Crystal  Symmetry  Case  Method  Remark  Result
OH-terminated m-HfO2(001) (7.6 bridging OH nm⁻²)  -  C atom (in C5HF6O2; bonded to 3 F and C; one of 2 alike) of reacted hexafluoroacetylacetone (enol) (split into C5HF6O2 (on Hf) and H (on O)), adsorbate coverage of 0.95 per nm²  HSE06 ΔSCF on r2SCAN+rVV10 geometries  not checked against measurements; other products may be lower  core-level C 1s binding-energy shift relative to C bonded to 3 F and C in gaseous Hhfac, a mean over 2 such atoms -1.58 eV
one Ta atom on defective free-standing monolayer 1H-MoS2 (a single V_S in the upper face) under 6% biaxial tension  -  at the site where it settles coming from above, 80 atoms per repeat unit of the sheet  HSE06+rVV10 on r2SCAN+rVV10 geometries  -  E_HOMO − E_vac (atom side) -5.92 eV; LUMO energy relative to the vacuum level on the atom's side -5.12 eV
cubic indium(III) oxide  -  vanadium-for-In substitution, charge +1, spin 1/2, on the In site with 6 O at a mean 2.19 Å, about C2 symmetry, nucleus: O with 1 V at 1.92 Å and 3 In at 2.26 to 2.31 Å, 1.92 Å from the atom with the most spin, mean of 2 alike  PBEsol on HSE06 geometries  -  a_iso(¹⁷O) -2.57 MHz; axial component of the ¹⁷O hyperfine tensor, (A∥ − A_iso)/2 -3.90 MHz; ¹⁷O quadrupolar coupling constant CQ 2.15 MHz; atomic spin population (Voronoi partitioning) 0.012 electrons
bare Ir(111)  -  Ti atom (bonded to 4 I, and to 4 Ir of the surface) of intact adsorbed TiI4, coverage 0.98 per nm²  r2SCAN ΔSCF on r2SCAN+rVV10 geometries  not checked against measurements; partly dissociated, with a bond stretched by over 18%; at best metastable, as a reacted form is lower; less sure for a transition metal in a compound  core-level Ti 2p3/2 binding-energy shift (relative to Ti bonded to 4 I in gaseous titanium tetraiodide, after adding the adsorbate-free surface's work function) -3.05 eV; initial-state part of the Ti 2p3/2 shift (relative to Ti bonded to 4 I in gaseous titanium tetraiodide, after adding the adsorbate-free surface's work function) -0.44 eV; final-state (screening) part of the Ti 2p3/2 shift (relative to Ti bonded to 4 I in gaseous titanium tetraiodide, after adding the adsorbate-free surface's work function) -2.61 eV
LiF(100) facet  -  ligand transfer F* + ZrCl4 → Cl* + ZrFCl3, which hands Cl to a top Li atom (originally bonded to 5 F), surface unit cell of 1.18 nm²  r2SCAN+rVV10  not checked against measurements  energy of the deepest well located, relative to the separated reactants -1.14 eV; energy of the separated products relative to the most strongly bound state found 1.24 eV
ZrF4 (β polymorph), (100) surface  -  reaction Zr(dmae)2* + F* + Hdmae(g) → Zr(dmae)3* + HF(g) (dmae = 2-dimethylaminoethoxide) at a top Zr atom (originally bonded to 6 F), surface unit cell of 1.54 nm²  r2SCAN+rVV10  not checked against measurements; a state may be metastable  energy change on ligand uptake 0.24 eV
Sc(N(CH3)2)3 adsorbed on Al/Sc-terminated Al3Sc(111) precovered with 15.3 Al per nm²  -  2.03 nm² surface supercell  RPBE//rev-vdW-DF2  the same calculation in rev-vdW-DF2 missed its lab check on clean surfaces; the surface itself rearranges; an adsorbed state may be short-lived  adsorbate binding energy (negative = attractive) -2.49 eV; adsorption energy difference from the bare surface (positive if weaker) -1.74 eV
MgO (magnesium oxide)  -  complex of a N-for-O substitution and a Mg vacancy, charge +1, spin 1, about Cs symmetry, nucleus: O with 1 N at 1.30 Å and 4 Mg at 2.16 to 2.45 Å, 1.3 Å from the atom with the most spin  HSE06  -  ¹⁷O principal hyperfine coupling constant (smallest in magnitude) 15.4 MHz; principal component of A(¹⁷O) with the second-largest magnitude -27.1 MHz; ¹⁷O A-tensor eigenvalue of largest magnitude -40.1 MHz; core-polarization contribution to the ¹⁷O isotropic hyperfine coupling constant 25.3 MHz
bare rutile TiO2(110)  -  Cl atom (in Cl3Si; bonded to Si; Cl-Si 2.01 Å; one of 2 alike) of the adsorbed product of the step Si2Cl6 → SiCl3* + SiCl3* (SiCl3 = trichlorosilyl), coverage 0.87 per nm²  PBEsol ΔSCF on r2SCAN+rVV10 geometries  not checked against measurements; the product may have lower forms  Cl 2p3/2 XPS chemical shift referenced to the Cl atom bonded to Si in the free Si2Cl6 molecule -1.06 eV
diamond cubic Si  Fd-3m  Au on Si's site next to interstitial Li, charge -1, spin 1/2, about C1 symmetry, nucleus: Si with 4 Si at 2.36 to 2.37 Å, 5.85 Å from the atom with the most spin  HSE06  the isotropic part lacks core polarization  smallest-magnitude principal value of the ²⁹Si hyperfine tensor -20.0 MHz; ²⁹Si hyperfine parameter A2 (principal values ordered by magnitude) -21.2 MHz; largest-magnitude principal value of the ²⁹Si hyperfine tensor -32.1 MHz
bare (110) face of NiAl  -  C atom (in a molecule with no bond to the surface; bonded to 3 H and Pt; one of 3 alike) of intact adsorbed Pt(MeCp)Me3, adsorbate coverage of 1.08 per nm²  r2SCAN ΔSCF on r2SCAN+rVV10 geometries  not checked against measurements  initial-state part of the C 1s shift (relative to C bonded to 3 H and Pt in gaseous Pt(MeCp)Me3, after adding the adsorbate-free surface's work function) 0.72 eV
NH2/NH-terminated β-Si3N4(0001) (6.0 NH2 nm⁻², 6.0 NH nm⁻²)  -  band of the bend of NH bonded to two Si (mixed with the torsion of NH2 bonded to Si; the lower in wavenumber of 2 such; one mode per cell) at the reacting site before the step N-H* + N-HfCl3* → (N)2HfCl2* + HCl (earlier: HfCl4 binds at N-H and loses Cl as HCl), 1.5 nm² supercell  r2SCAN+rVV10  such values missed their lab check in r2SCAN+rVV10  harmonic vibrational frequency 693 cm^-1; harmonic wavenumber with deuterium substituted for hydrogen 493 cm^-1